Computed values

cubic KTaO3 (potassium tantalate) (Pm-3m, cubic), cubic perovskite structure, in shear on (110) along [1-10], other stresses relaxed by DFT (r2SCAN) (remark: past the first instability in r2SCAN) => Ta-O bond length (most elongated bond of this type) under a shear strain of 21% 2.273 Å, Ta-O bond length (most elongated bond of this type) under a shear strain of 24.5% 2.327 Å, Ta-O bond length (most elongated bond of this type) under a shear strain of 28% 2.381 Å, Ta-O bond length (most elongated bond of this type) under a shear strain of 31.5% 2.436 Å, Ta-O bond length (most elongated bond of this type) under a shear strain of 35% 2.491 Å, Ta-O bond length (most elongated bond of this type) under a shear strain of 38.5% 2.545 Å